{"formula": "ordered CoAs0.5Sb0.5 (0 1 0)", "sg": "Cm, #8", "case": "11.0 Å thick film", "xc": "r2SCAN", "electron work function [eV]": 5.00}
{"formula": "ilmenite zinc tin trioxide", "case": "Bi_Sn, on 1 of 8 sublattice sites", "xc": "PBEsol", "max. atomic spin moment ms [μB]": 0.142}
{"formula": "WMoO6", "sg": "P4cc", "case": "Nb substituting for W, 1 in 4", "xc": "PBEsol", "cell parameter a [Å]": 5.317, "lattice constant c [Å]": 7.970, "mean distance between the dopant and its 5 nearest neighbours [Å]": 1.926, "per-atom volume change ΔV/V0 [%]": 4.975}
{"formula": "Y3Lu2AlO9", "sg": "P31m, #157", "xc": "SCAN", "remark": "doubtful: it includes the strain energy of another functional's geometry", "ΔH_mix relative to YLuO3 (P3m1) and YAlO3 (P3m1) [meV per atom]": -67.60}
{"formula": "rutile SnO2", "sg": "P42/mnm", "case": "(100) surface, 9.7 Å film", "xc": "HSE06@PBE", "electron affinity χ [eV]": 6.50, "measured": "SnO2 (P42/mnm): electron affinity = 4.8 eV"}
{"formula": "Cd2HgTe3", "sg": "I-4m2", "case": "(100) surface, 4.7 Å film", "xc": "PBE", "⟨dNN⟩ [Å]": 2.789, "distance between the top and bottom atomic planes of the slab [Å]": 2.939, "shortest nearest-neighbor distance [Å]": 2.785}
{"formula": "CsRbIn2Br3F3", "sg": "R3m", "xc": "LDA", "electron effective mass [mₑ]": 0.65}
{"formula": "anti-PbCl2-type dicesium selenide (0 0 1)", "case": "5.3 Å thick film", "xc": "r2SCAN", "electron affinity χ [eV]": 0.60}
{"formula": "ordered Ge0.5Si0.5O2", "sg": "C222_1, #20", "case": "Si_Ge^{0}, supercell size: 24 atoms, reference: pure elements", "xc": "PBE", "remark": "doubtful: it includes the strain energy of another functional's geometry", "formation enthalpy [eV]": -3.46}
{"formula": "Cd3HgS2Se2 (0 1 0)", "sg": "Cm, #8", "case": "6.5 Å thick film", "xc": "PBE+D3", "electron affinity χ [eV]": 4.23}
{"formula": "MgZn2Te3", "case": "(100) film, about 11 Å thick ({110} on the underlying cubic axes), with S for the outermost Te", "xc": "r²SCAN+D3(BJ)", "electron affinity χ [eV]": 3.73}
{"formula": "NaLiCo2O4", "sg": "C2/m", "xc": "PBE", "remark": "doubtful", "electron effective mass [mₑ]": 1.35}